Calculated properties

When I substituting for S in Cu3AsS4 in I-42m (1 in 16) is calculated with HSE06, the DOS near E$_{F}$ (about ±0.4 eV) is 0.085 states/eV per atom.

When SnTl$_{2}$F$_{2}$Br$_{3}$Cl in Cm, #8 is calculated with r2SCAN+rVV10, the CBM effective mass is 0.66 m_0.

When Nb2Co2In in P4/mbm is calculated with r2SCAN-L, the DOS near E$_{F}$ (about ±0.2 eV) is 0.737 states/eV per atom.

When a neutral vacancy on the Cl sublattice (VCl) in RbCsHOCl in Cm, #8 (simulation box of 30 atoms) is calculated with r²SCAN, the calculated maximum bandgap in the neighbourhood of the Fermi energy is 2.602 eV and the calculated energy gap between occupied and unoccupied states is 0.362 eV.

We ran HSE06 on a substitutional Zn impurity at the In site (ZnIn) (next to 3 As and 1 Sb) in ordered InAs$_{0.875}$Sb$_{0.125}$ in I$\bar{4}$2m, #121 (1-in-16 replacement) and found that its calculated maximum bandgap in the neighbourhood of the Fermi energy is 0.302 eV and its calculated energy gap between occupied and unoccupied states is 0.000 eV.

When a substitutional S impurity at the F site (SF) in MnSrF$_{6}$ in R$\bar{3}$m, #166 (1-in-24 replacement) is calculated with r²SCAN (remark: doubtful: the run may have ended in a false, metastable or unconverged electronic or spin state), the energy of substitution is 5.34 eV.

When Mg$_{4}$B$_{15}$Ge in P1, #1 (widely separated impurity pair) is calculated with r2SCAN+rVV10 (remark: doubtful: the reference from which the result counts may be unsound), the energy of the pair relative to the two isolated defects is -1.680 eV.

When K$_{2}$TeCl$_{4}$I$_{2}$ in I4/mmm, #139 is calculated with RS-DDH, the strong-absorption onset (α = 10 μm⁻¹) is 3.615 eV, the R(589 nm) is 13.11 %, the optical constant n at 589 nm is 2.135, the 589 nm extinction coefficient is 0.000, the optical constant n at 193 nm is 1.479 and the 193 nm extinction coefficient is 0.887.

We ran optPBE-vdW on W$_{5}$MoS$_{3}$Te$_{9}$ in P3, #143 (short dopant–dopant distance) and found that its calculated energy gap between occupied and unoccupied states is 0.000 eV.

We ran r²SCAN on a substitutional Hg impurity at the Zn site (HgZn) (site 5 of 6) in Zn$_{6}$STe$_{5}$ in Pm, #6 (1-in-12 replacement) and found that its energy of substitution is 0.97 eV.

When InAu$_{3}$Sb in P3m1, #156 is calculated with PBEsol, the DOS near E$_{F}$ (about ±0.4 eV) is 0.334 states/eV per atom.

We ran PBEsol on UCo5Si3 in P4/mmm (remark: doubtful) and found that its DOS near E$_{F}$ (about ±0.4 eV) is 1.446 states/eV per atom and its spin polarization near the Fermi level is 28.35 %.

We ran EAM (force field) on a (0001) slab of NiPt$_{3}$Co$_{2}$ in P$\bar{3}$m1, #164 (6.4 Å thick film) and found that its surface energy γ is 2.58 J m-2.

When a neutral O interstitial defect (O$_{i}$) in PdPtRuTa in Pmmm, #47 (simulation box of 32 atoms) is calculated with r²SCAN, the maximum host-atom displacement is 0.231 Å.

We ran r2SCAN+D4 on the (11-20) surface of LiBeAs in P63mc (5.8 Å film) and found that its conduction band minimum below the vacuum level is 3.79 eV.

When a 2D form of ordered MoS$_{0.6}$Se$_{1.4}$ in Cm, #8 (1-layer) is calculated with LDA (remark: doubtful), the conduction band minimum below the vacuum level is 4.09 eV.